Computed values

With optB86b-vdW, we obtain for a 5-layer stack of InSe in AbbA BccB AbbA CaaC AbbA stacking (sites lettered from the bottom, anions in capitals) (remark: not checked against measurements) a V_2 − V_1 (mean electrostatic potential at each layer's atoms, layers numbered from the bottom) of 9.2 mV, a V_3 − V_2 (mean electrostatic potential at each layer's atoms, layers numbered from the bottom) of 11.9 mV, a V_4 − V_3 (mean electrostatic potential at each layer's atoms, layers numbered from the bottom) of 7.8 mV and a V_5 − V_4 (mean electrostatic potential at each layer's atoms, layers numbered from the bottom) of -31.0 mV.
Calculations on few-layer WSe₂ (N = 6) with AbA BcB AbA CaC BcB CaC stacking (sites lettered from the bottom, anions in capitals) with r²SCAN+rVV10 (remark: not checked against measurements) yield a V_2 − V_1 (mean electrostatic potential at each layer's atoms, layers numbered from the bottom) of -39.0 mV, an areal density of electrons transferred upward from layer 1 to layer 2 of 1.37 ×10¹² cm⁻², a V_3 − V_2 (mean electrostatic potential at each layer's atoms, layers numbered from the bottom) of 48.2 mV, an areal density of electrons transferred upward from layer 2 to layer 3 of -1.48 ×10¹² cm⁻², a V_4 − V_3 (mean electrostatic potential at each layer's atoms, layers numbered from the bottom) of 49.3 mV and an areal density of electrons transferred upward from layer 3 to layer 4 of -1.46 ×10¹² cm⁻².
Calculations on a 4-layer stack of GaSe in AbbA BaaB AccA CaaC stacking (sites lettered from the bottom, anions in capitals) with optB86b-vdW (remark: not checked against measurements) yield a V_2 − V_1 (mean electrostatic potential at each layer's atoms, layers numbered from the bottom) of 11.6 mV, a V_3 − V_2 (mean electrostatic potential at each layer's atoms, layers numbered from the bottom) of -24.5 mV and a V_4 − V_3 (mean electrostatic potential at each layer's atoms, layers numbered from the bottom) of -10.6 mV.
With optB86b-vdW, we obtain for a 6-layer stack of WS2 in AbA BcB CaC AbA CaC AbA stacking (sites lettered from the bottom, anions in capitals) (remark: not checked against measurements) a V_2 − V_1 (mean electrostatic potential at each layer's atoms, layers numbered from the bottom) of -49.6 mV, a V_3 − V_2 (mean electrostatic potential at each layer's atoms, layers numbered from the bottom) of -57.5 mV, a V_4 − V_3 (mean electrostatic potential at each layer's atoms, layers numbered from the bottom) of -56.9 mV, a V_5 − V_4 (mean electrostatic potential at each layer's atoms, layers numbered from the bottom) of 56.3 mV and a V_6 − V_5 (mean electrostatic potential at each layer's atoms, layers numbered from the bottom) of -63.9 mV.
With optB86b-vdW, we obtain for a 6-layer stack of MoS2 in AbA CaC AbA BcB CaC AbA stacking (sites lettered from the bottom, anions in capitals) (remark: not checked against measurements) a V_2 − V_1 (mean electrostatic potential at each layer's atoms, layers numbered from the bottom) of 65.3 mV, a V_3 − V_2 (mean electrostatic potential at each layer's atoms, layers numbered from the bottom) of -58.1 mV, a V_4 − V_3 (mean electrostatic potential at each layer's atoms, layers numbered from the bottom) of -59.4 mV, a V_5 − V_4 (mean electrostatic potential at each layer's atoms, layers numbered from the bottom) of -59.6 mV and a V_6 − V_5 (mean electrostatic potential at each layer's atoms, layers numbered from the bottom) of -66.5 mV.
Calculations on a 6-layer stack of BN in Ab Bc Ca Ab Ca Ab stacking (sites lettered from the bottom, anions in capitals) with optB86b-vdW (remark: not checked against measurements) yield a V_2 − V_1 (mean electrostatic potential at each layer's atoms, layers numbered from the bottom) of 163.2 mV, a V_3 − V_2 (mean electrostatic potential at each layer's atoms, layers numbered from the bottom) of 147.3 mV, a V_4 − V_3 (mean electrostatic potential at each layer's atoms, layers numbered from the bottom) of 140.1 mV, a V_5 − V_4 (mean electrostatic potential at each layer's atoms, layers numbered from the bottom) of -135.6 mV and a V_6 − V_5 (mean electrostatic potential at each layer's atoms, layers numbered from the bottom) of 112.4 mV.
With HSE06 on r²SCAN+rVV10 geometries, we obtain for a 4-layer stack of GaS in AbbA CaaC AbbA BccB stacking (sites lettered from the bottom, anions in capitals) (remark: not checked against measurements) a V_2 − V_1 (mean electrostatic potential at each layer's atoms, layers numbered from the bottom) of 14.3 mV, a V_3 − V_2 (mean electrostatic potential at each layer's atoms, layers numbered from the bottom) of -7.2 mV and a V_4 − V_3 (mean electrostatic potential at each layer's atoms, layers numbered from the bottom) of -14.2 mV.